| Compound | Symmetry | Functional | Result |
|---|---|---|---|
| Co2Cu | P-3m1, No. 164 | MEAM (force field) | shear modulus (Hill average) 70.24 GPa; Young's modulus (Hill average) 188.0 GPa; elastic constant C11 307.0 GPa; elastic constant C12 146.8 GPa; elastic constant C13 137.4 GPa; elastic constant C33 284.2 GPa |
| PtCuAl2 | P4/mmm | PET-OMat-S (machine-learned potential) | shear modulus (Hill average) 44.23 GPa; Young's modulus (Hill average) 120.9 GPa; elastic constant C11 231.5 GPa; elastic constant C12 81.87 GPa; elastic constant C13 140.4 GPa; elastic constant C33 170.8 GPa |
| CsK3F4 | Pm-3m, No. 221 | PET-MAD-S 1.6 (machine-learned potential) | shear modulus (Hill average) 17.23 GPa; Young's modulus (Hill average) 43.96 GPa; highest zone-centre vibration of the computed cell 260.3 cm⁻¹; energy of mixing from CsF and KF in the Fm-3m structure 57.34 meV/atom; Poisson's ratio (Hill average) 0.275; longitudinal speed of sound in a polycrystal 4.191 km/s |
| BaSrHf2O6 | I-42m, No. 121 | GGA-PBEsol | shear modulus (Hill average) 101.1 GPa; Young's modulus (Hill average) 251.3 GPa; elastic constant C11 272.7 GPa; elastic constant C12 91.63 GPa; elastic constant C13 97.18 GPa |
| In3Ga2Te3Se2 | C2/m, No. 12 | PET-MAD-S 1.6 (machine-learned potential) | shear modulus (Hill average) 23.14 GPa; Young's modulus (Hill average) 59.20 GPa; Poisson's ratio (Hill average) 0.279 |
| ZrSn3Se8 | P-3m1 | PET-MAD-S 1.6+D3(BJ) (machine-learned potential) | shear modulus (Hill average) 19.49 GPa; Young's modulus (Hill average) 49.48 GPa; elastic constant C11 102.5 GPa; elastic constant C12 35.55 GPa; elastic constant C13 13.91 GPa; elastic constant C33 37.39 GPa |
| Co8GeSi7 | R3, No. 146 | PET-OMat-S (machine-learned potential) | shear modulus (Hill average) 108.5 GPa; Young's modulus (Hill average) 277.5 GPa; elastic constant C11 355.8 GPa; elastic constant C12 136.8 GPa; elastic constant C13 133.3 GPa; elastic constant C33 359.5 GPa |
| Mn2Fe5Co | C2/m | PET-OMat-S (machine-learned potential) | shear modulus (Hill average) 83.07 GPa; Young's modulus (Hill average) 209.7 GPa; highest zone-centre vibration of the computed cell 315.3 cm⁻¹; energy of mixing from MnFe3 and MnCo3 in the R-3m structure -8.843 meV/atom; Poisson's ratio (Hill average) 0.262; longitudinal speed of sound in a polycrystal 5.591 km/s |
| MgCd2HgTe4 | Cm | SevenNet-0+D3(BJ) (machine-learned potential) | shear modulus (Hill average) 8.17 GPa; Young's modulus (Hill average) 22.91 GPa; Poisson's ratio (Hill average) 0.402 |
| CoIr | P4/mmm, No. 123 | PET-OMat-S (machine-learned potential) | shear modulus (Hill average) 146.4 GPa; Young's modulus (Hill average) 360.1 GPa; Poisson's ratio (Hill average) 0.230; longitudinal speed of sound in a polycrystal 5.025 km/s; transverse speed of sound in a polycrystal 2.976 km/s; elastic Debye temperature 421.6 K |
| Ti5NiBPb2 | Amm2, No. 38 | MACE-MPA-0 (machine-learned potential) | shear modulus (Hill average) 45.60 GPa; Young's modulus (Hill average) 120.6 GPa; highest zone-centre vibration of the computed cell 452.1 cm⁻¹; Poisson's ratio (Hill average) 0.322; longitudinal speed of sound in a polycrystal 4.663 km/s; transverse speed of sound in a polycrystal 2.390 km/s |
| LuScSi2O7 | C2 | MACE-MPA-0 (machine-learned potential) | shear modulus (Hill average) 69.95 GPa; Young's modulus (Hill average) 182.1 GPa; Poisson's ratio (Hill average) 0.301; longitudinal speed of sound in a polycrystal 7.176 km/s; transverse speed of sound in a polycrystal 3.826 km/s; elastic Debye temperature 551.9 K |